With r2SCAN meta-GGA, we obtain for cubic RhPdCuSn (F-43m, No. 216) an ε2 at 0.5 eV excluding the intraband (Drude) term of 39, an ε2 at 0.75 eV excluding the intraband (Drude) term of 20, an ε2 at 1 eV excluding the intraband (Drude) term of 13, an ε2 at 1.25 eV excluding the intraband (Drude) term of 15, an ε2 at 1.5 eV excluding the intraband (Drude) term of 14 and an ε2 at 2 eV excluding the intraband (Drude) term of 13.

With r2SCAN meta-GGA, we obtain for ZrNiRhAu (Pmmm) an ε2 at 0.5 eV excluding the intraband (Drude) term of 4.3, an ε2 at 0.75 eV excluding the intraband (Drude) term of 9.4, an ε2 at 1 eV excluding the intraband (Drude) term of 16, an ε2 at 1.25 eV excluding the intraband (Drude) term of 24, an ε2 at 1.5 eV excluding the intraband (Drude) term of 34 and an ε2 at 2 eV excluding the intraband (Drude) term of 44.

Calculations on cubic LuRh3B (Pm-3m, No. 221) with r2SCAN meta-GGA yield an ε2 at 0.5 eV excluding the intraband (Drude) term of 18, an ε2 at 0.75 eV excluding the intraband (Drude) term of 14, an ε2 at 1 eV excluding the intraband (Drude) term of 16, an ε2 at 1.25 eV excluding the intraband (Drude) term of 15, an ε2 at 1.5 eV excluding the intraband (Drude) term of 16 and an ε2 at 2 eV excluding the intraband (Drude) term of 27.

Calculations on hexagonal LaNi2Ag3 (P6/mmm, No. 191) with r2SCAN meta-GGA yield an ε2 at 0.5 eV excluding the intraband (Drude) term of 122, an ε2 at 0.75 eV excluding the intraband (Drude) term of 72, an ε2 at 1 eV excluding the intraband (Drude) term of 40, an ε2 at 1.25 eV excluding the intraband (Drude) term of 28, an ε2 at 1.5 eV excluding the intraband (Drude) term of 20 and an ε2 at 2 eV excluding the intraband (Drude) term of 17.